Computed values

crystal	symmetry	system	theory	remark	result
Sn2Al2Ca2O9	#60	tin vacancy, in the growth that favours it most	r²SCAN with HSE06 band edges	further charges may be stable	energy of defect formation with the Fermi level at the gap centre 7.15 eV
K4B10O19H4	#15	hydrogen interstitial	hybrid DFT (HSE06)	-	(−1/+1) defect level above the top of the valence band 4.11 eV; (−1/+1) defect level below the bottom of the conduction band 2.90 eV
Co2B	#62	(100) slab, terminated by Co over 2 B and, on the other side, terminated by Co over Co	DFT (r2SCAN)	-	mean E_surf 2.60 J/m^2; average isotropic surface stress (positive = tensile) 4.0 N/m
Sr2CaMoO6	P21/c	Tm on Ca's site, in the growth that favours it most	r²SCAN with HSE06 band edges	further charges may be stable; Its formation energy is below zero at every Fermi level, so either the crystal takes up this defect in bulk, or a competing phase that would limit it isn't listed	energy of defect formation with the Fermi level at the gap centre -1.62 eV
cubic InP	#216	sulfur–vacancy defect pair (S_P–V_In)	hybrid DFT (HSE06)	S_P–v_In(+1) can rearrange into a lower defect; S_P–v_In can rearrange into a lower defect	total magnetic moment in charge state +1 1 μ_B
Al4Bi2O9	#55	aluminum interstitial	hybrid DFT (HSE06)	further charges may be stable	(+2/+3) defect level above the top of the valence band 2.82 eV; (+2/+3) defect level below the bottom of the conduction band 1.28 eV; (+1/+2) defect level above the top of the valence band 2.83 eV; (+1/+2) defect level below the bottom of the conduction band 1.26 eV
Bi2Te2O7	#12	(11-1) slab, terminated by BiO2 over Te, from the bulk band edges	hybrid DFT (HSE06)	-	electron affinity 2.25 eV
stannite Cu2MnSnSe4	I-42m	-	DFT (r2SCAN)	-	volume 23.7 Å3/atom
ZnC2O4	P21/c	(010) surface, ending in 2 O over C	DFT (r2SCAN)	-	change in distance of the outermost O atoms from the slab midplane on relaxation 0.03 Å
YB3O6	Ibam	interstitial H	DD-RSH-CAM	further charges may be stable	(−1/+1) defect level above the top of the valence band 5.25 eV; (−1/+1) defect level below the bottom of the conduction band 3.88 eV
Cd2SO6H2	#15	cadmium-site indium	r²SCAN with HSE06 band edges	further charges may be stable	unpaired-electron count n_unp at a net charge of +1 0.00; unpaired-electron count n_unp at a net charge of 0 1
Mg2SnSiAs4	I-4	(001) surface, ending in half a plane of MgSn over 2 As, from the bulk band edges	hybrid DFT (HSE06)	-	ionization potential 5.65 eV
Ca4P6O19	P-1	Cl on O's site, site 2i at 0.18 0.97 0.44	hybrid DFT (HSE06)	-	(−1/+1) defect level above the top of the valence band 4.68 eV; (−1/+1) defect level below the bottom of the conduction band 2.76 eV
Ga2Pd2ScBa	#164	(10-11) slab, terminated by half a layer of Sc over Pd	DFT (r2SCAN)	-	work function φ 3.04 eV
MgSiAsP	#9	neutral magnesium vacancy, Mg-rich	DFT (r2SCAN)	-	formation energy of the unrelaxed defect 4.16 eV; net magnetic moment change Δμ 0.0 μ_B
La3YO6	Ia-3	interstitial O, in the growth that favours it most	r²SCAN with HSE06 band edges	further charges may be stable	defect formation energy at the valence band maximum (q = 0) 1.55 eV; defect formation energy at the valence band maximum (q = -1) 3.28 eV; defect formation energy at the valence band maximum (q = -2) 4.43 eV